Calculated properties

Crystal	Space group	System	Method	Remark	²⁹Si Fermi contact term [MHz]	A_dip(²⁹Si) (A∥ = A_iso + 2A_dip) [MHz]
4H-SiC	-	F_C–Sc_Si, 4H polytype, charge +1, spin 1/2, on the hexagonal site of C and the quasi-cubic site of Si, about Cs symmetry, nucleus: Si with 4 C at 1.87 to 1.90 Å, 2.89 Å from the atom with the most spin	HSE06	the isotropic part lacks core polarization	-39.6	-3.72
β-Si3N4	P6_3/m	C_Si–Ti_Si, charge -1, spin 1/2, about Cs symmetry, nucleus: Si with 4 N at 1.68 to 1.76 Å, 3.01 Å from the atom with the most spin, mean of 2 alike	PBEsol on HSE06 geometries	the isotropic part lacks core polarization	-15.9	0.64